Computed values

When SnClF (Pnma) (gap: HSE06, wavelength: 532, thickness: 500) is calculated with PBE with spin-orbit coupling, by independent particles and with the shift to HSE06's gap, at 532 nm, the refractive index at 532 nm, if that lies below the direct gap with spin-orbit coupling is 2.13 and the birefringence at 532 nm, if that lies below the direct gap with spin-orbit coupling is 0.121.